DFT results

Crystal, Symmetry, System, Method, Result, measured
tetragonal NaBSe₂, "I4̄, no. 82", -, r2SCAN+rVV10, volumetric mass density 3.82 g cm⁻³; cohesive energy (E_coh) 3.79 eV per atom, -
trigonal La₄C, "P3̄1m, no. 162", -, DFT-r2SCAN, volumetric mass density 5.79 g cm⁻³; cohesive energy (E_coh) 4.73 eV per atom, -
NaCl-type uranium nitride, -, nonmagnetic calculation, DFT-r2SCAN, volumetric mass density 14.73 g cm⁻³; cohesive energy (E_coh) 6.48 eV per atom; DOS at the Fermi level 3.166 per eV per atom, "UN (Fm-3m): cohesive energy 1286 kJ/mol (heats of formation); UN (NaCl type, Fm-3m): density 14.31 g/cm³ (X-ray)"
α′-aluminum hydride, -, -, DFT-r2SCAN, volumetric mass density 1.28 g cm⁻³; energy above the lowest-energy combination of other phases -64 meV per atom; cohesive energy (E_coh) 2.71 eV per atom, "AlH3 (R-3c): density 1.48 g/cm³, cohesive energy 2.67 eV per atom"
orthorhombic CeCuSi₂, "Cmcm, no. 63", -, DFT-r2SCAN, volumetric mass density 5.98 g cm⁻³; energy above the lowest-energy combination of other phases 8 meV per atom; cohesive energy (E_coh) 4.92 eV per atom; DOS at the Fermi level 0.49 per eV per atom, -
Ta7Re3Ni6B2, Amm2, -, DFT-PBE, volumetric mass density 14.88 g cm⁻³; energy above the lowest-energy combination of other phases 32 meV per atom; cohesive energy (E_coh) 7.20 eV per atom; DOS at the Fermi level 0.42 per eV per atom, -
triclinic LiFe(PO₄)F, "P1̄, no. 2", -, DFT-r2SCAN, volumetric mass density 3.38 g cm⁻³; energy above the lowest-energy combination of other phases -15 meV per atom; cohesive energy (E_coh) 5.12 eV per atom, -
hexagonal HfPdGa, "P6̄2c, no. 190", -, DFT-r2SCAN, volumetric mass density 11.52 g cm⁻³; cohesive energy (E_coh) 5.18 eV per atom; DOS at the Fermi level 0.34 per eV per atom, -
tetragonal Na₂AcCmPo₄, "I4̄m2, no. 119", -, DFT-r2SCAN, volumetric mass density 7.51 g cm⁻³; energy above the lowest-energy combination of other phases 34 meV per atom; cohesive energy (E_coh) 3.56 eV per atom, -
SrZnIn, P63/mmc, -, DFT-r2SCAN, volumetric mass density 5.38 g cm⁻³; cohesive energy (E_coh) 2.31 eV per atom; DOS at the Fermi level 0.51 per eV per atom, -
orthorhombic Na₂HgSnS₄, "Pmn2₁, no. 31", -, DFT-PBE, volumetric mass density 3.65 g cm⁻³; cohesive energy (E_coh) 2.89 eV per atom, -
monoclinic SnTc₂O₆, "C2/m, no. 12", -, DFT-r2SCAN, volumetric mass density 6.88 g cm⁻³; energy above the lowest-energy combination of other phases 41 meV per atom; cohesive energy (E_coh) 5.34 eV per atom, -